Calculated properties

formula & theory & impact ionization (II) threshold for holes [eV] \\
\hline
3.3-µm-thick zinc-blende BN drift layer with a doping concentration of 7×10¹⁵ cm⁻³ & Golden-rule ionisation rates on PBE orbitals with energies corrected to HSE06 & 7.93 \\
20-micron film of 2H AlGaN$_{2}$ doped to a level of 4 x 10^15 per cm³ & Golden-rule ionisation rates on PBE orbitals with energies corrected to HSE06 & 5.57 \\